hexagonal TiB2 (titanium diboride) (space group No. 191) (AlB2-type phase, under pure shear stress on (0001) along [2-1-10]) was studied in r2SCAN, where its distance between the Ti-B neighbours that the load stretches most (at 0% shear strain) equals 2.376 Å, its distance between the Ti-B neighbours that the load stretches most (at 1.4% shear strain) equals 2.391 Å, its distance between the Ti-B neighbours that the load stretches most (at 3.5% shear strain) equals 2.414 Å, its distance between the Ti-B neighbours that the load stretches most (at 7% shear strain) equals 2.457 Å, its distance between the Ti-B neighbours that the load stretches most (at 10.5% shear strain) equals 2.503 Å and its distance between the Ti-B neighbours that the load stretches most (at 14% shear strain) equals 2.553 Å.